Computed values

ωB97M-V//ωB97X-D3(BJ) predicts that gaseous MgCp2(OH2) (name: aquabis(cyclopentadienyl)magnesium) (remark: not checked against measurements) has a vertical IP of 7.68 eV and an IP_ad of 7.28 eV.

HSE06 predicts that S on a lattice site in diamond (carbon) (net spin 0 μB at charge 0 and 1 μB at charge -1) (remark: such barriers missed their lab check, and real ones can be far lower) has a classical thermal barrier for electron capture from the 1D configuration-coordinate model, starting charge state 0 of 0.02 eV and a Marcus barrier for conduction-band electron capture by the 0 charge state of 0.02 eV.

r2SCAN ΔSCF on r2SCAN+rVV10 geometries gives a surface Zr atom (bonded to 6 O, and to N of the adsorbate; 1.3 Å below the adsorbate-free surface's top heavy atom) beside the adsorbed product of the step O-H* + O-Zr(NMe2)3* → (O)2Zr(NMe2)2* + HNMe2 (earlier: Zr(NMe2)4 binds at O-H and loses NMe2 as HNMe2) on hydroxylated monoclinic ZrO2(-111), with 4.5 bridging OH per nm² (coverage 0.75 per nm²) (remark: its lab check passed, but had no case like this; its calibration, in a metal, may not carry over; the product may have lower forms; less sure for a transition metal in a compound) a Zr 3d5/2 core-level binding energy (CLBE, from the surface's pre-adsorption vacuum level, aligned to one measured peak) of 185.98 eV.

transition-state theory on r2SCAN+rVV10 gives the reaction Si-CH3 + CH3OH → Si-OCH3 + CH4 of one molecule with one Si-CH3 bond in organosilicate glass (SiCOH) with CH3/Si = 1/3 (Si₃₀C₁₀O₅₅H₃₀ model) (at one 1.83 Å bond picked for a low transition state, with the attacked Si bonded to 3 O and 1 C, and the leaving C to 3 H and 1 Si at angles of 108°, 112° and 113° to the bond) (remark: not checked against measurements; the glass is a bond-switching model; no tunnelling or back reaction) a log10 prefactor (s⁻¹, incl. ZPE term, 900 °C) of 12.2.

transition-state theory on r2SCAN+rVV10 gives the reaction Hf-O + H2 → Hf-H + H-O of one molecule with one Hf-O bond in amorphous Hf2Si2O5N2 (at one 2.17 Å bond picked as typical, with the attacked Hf bonded to 6 O and 1 N, and the leaving O to 1 Si and 2 Hf at angles of 98° and 121° to the bond) (remark: not checked against measurements; a learned potential made the glass; other bonds change too; may be several orders of magnitude too high; the search is unsure in glasses with a metal; includes the molecule's move from another atom, where it may react more easily; the attacked bond doesn't fully break; no tunnelling or back reaction) an intrinsic rate constant at 25 °C with the molecule in place at the bond (log10 of the value in s⁻¹) of -13.3.

LAK with a full core hole on r2SCAN geometries gives an O atom (neighbours Ga at 1.84 Å (which has 4 O), Zn at 1.89 Å (4 O), Zn at 1.95 Å (4 O)) in amorphous InGaZnO4 of low density (5.53 g/cm³) (defect-free, quenched sample 8, 1 eV broadening, energy scale calibrated to ZnO's measured peak) (remark: such values missed their lab check; a learned potential made the glass) an onset energy of the oxygen K-edge NEXAFS spectrum at the 0.25 Mb level of 532.09 eV, a centroid energy of the O K-edge absorption spectrum between 528 and 548 eV of 538.37 eV, an oxygen K-edge absorption peak energy (1st of 2 peaks) of 535.5 eV and an O K-edge absorption peak energy (2nd of 2 peaks) of 543.5 eV.

DD-PBE0 on HSE06 geometries gives In on Sn's site next to N on O's site in rutile SnO2 (P42/mnm) (charge +3, spin 1/2, about C1 symmetry, nucleus: Sn with 6 O at 2.00 to 2.24 Å, 3.16 Å from the atom with the most spin) a Voronoi spin population of the atom of 0.011 electrons.

HSE06 gives oxygen vacancy in amorphous In–Nb–O (In:Nb = 5:1) (Fermi level at the conduction band minimum, against ½O2) (remark: a learned potential made the glass; not checked against measurements; single trapped electrons weren't searched, and may be lower in hybrids) a standard deviation of the defect formation energy across sites (q = +2) of 0.42 eV.

r2SCAN-D4/SMD//B3LYP-D4 predicts that the aqueous cleavage of the Si-H bond of Si-H on the dimer of a nine-atom cage cut from Si(100) and capped with H (a cluster model of silicon) by water (helped by NH3) (3 further explicit waters, etchant at 1 mol/L, associative path) (remark: this method missed its lab check; the change with temperature is unreliable) has a base-10 logarithm of the per-bond Eyring rate in s⁻¹ at 80 °C and an etchant concentration of 1 mol L⁻¹ of -2.1.

r2SCAN+rVV10 gives layered hexagonal AlN alloyed with Ga and Lu (8.33% and 8.33% of the cation sublattice, respectively), flat layers imposed (stress-free, one quasi-random Al40Ga4Lu4N48 cell) a mean q_B(Al) of 2.52 e, a mean q_B(Ga) of 1.72 e, a mean q_B(Lu) of 1.92 e and a mean q_B(N) of -2.40 e.

optB88-vdW on rev-vdW-DF2 geometries predicts that an ordered monolayer of the thiol C10H5F17S (R-SH → RS* + ½ H2, R = 1H,1H,2H,2H-perfluorodecyl) on bare β-Mo₂N-type tetragonal W₂N(001) (2.73 molecules per nm², 1 per cell) (remark: not checked against measurements; the uncoated surface has a lower, rebuilt form) has a ΔE_rxn per molecule (vs uncoated surface + gas, negative if favourable) of -3.30 eV.

LAK on r2SCAN geometries gives Zn2SnO4 (P4122) with Hf on 6.25% of the Zn sites (1.5×10²¹ cm⁻³) (periodic array of neutral dopants, site beside 6 O, at the undoped r2SCAN lattice, site symmetry 2, no spin-orbit coupling) (remark: not checked against measurements; another form is close in energy, and other methods may prefer it) an E_F − E_C (rigid-band approximation, undoped host at the same electron concentration) of 1.902 eV and a rigid-band DOS at E_F of the host at the same n-type carrier concentration of 3.5e+21 per eV per cm³.

r2SCAN gives an oxygen–zirconium divacancy in ordered Hf₀.₅Zr₀.₅O₂ (Pc) (on the O site with 2 Hf + 1 Zr neighbours at a mean 2.11 Å, net spin 1 μB at charge +1 and 0 μB at charge 0, in a metastable form at charge 0) (remark: this method missed its lab check) a (+/0) charge transition level above the VBM of 0.79 eV and a (+/0) charge transition level below the CBM of 3.67 eV.

RPBE predicts that ordered Ni-for-Mo substitution (1 per 16 Mo sites) in molybdenum (Mo) (Im-3m) (neutral Mo15Ni cell of symmetry Pm-3m, in tension along [100], other stresses relaxed) (remark: not checked against measurements; earlier instabilities weren't tested) has an ideal tensile strength (ITS, first local maximum in true stress) of 21.8 GPa, a nominal tensile strain at the stress maximum of 11.9 % and a relative change in ideal tensile strength (ITS) compared with the undoped material of -20.3 %.

ωB97M-V//r2SCAN+rVV10 gives the reaction O-Sb(NMe2)2* + H2O → O-Sb(NMe2)(OH)* + HNMe2 (co-reactant's ligand exchange; following O-H* + Sb(NMe2)3 → O-Sb(NMe2)2* + HNMe2; the grafted Sb is bonded to one O of the surface) on α-cristobalite SiO2(101) with 4.9 single silanols per nm² (1.63 nm² cell) (remark: r2SCAN+rVV10 missed its lab check on barriers; a higher saddle may lie on the way; other bonds change too; the saddle covers only a later part of the step) an overall energy barrier including desorption (largest rise from any state to a later one) of 0.52 eV.

ωB97M-V/SMD//B3LYP-D4 gives In–P bond cleavage in In(OH)₂(H₂O)-PH₂ (a cluster model of InP) by HF in aqueous solution (6 further explicit waters, etchant at 1 mol/L, a path on which the metal first binds the new group) (remark: this method missed its lab check; the change with temperature is unreliable; the metal has fewer neighbors than in many solids, so may react far more easily than its film; the metal may hold too few waters; ωB97M-V's barriers on metals are below measured ones) a free energy of activation ΔG_act (80 °C, max. rise from reactants or any prior minimum, even off-path) of 92.1 kJ/mol and a base-10 logarithm of the per-bond Eyring rate in s⁻¹ at 80 °C and an etchant concentration of 1 mol L⁻¹ of -0.8.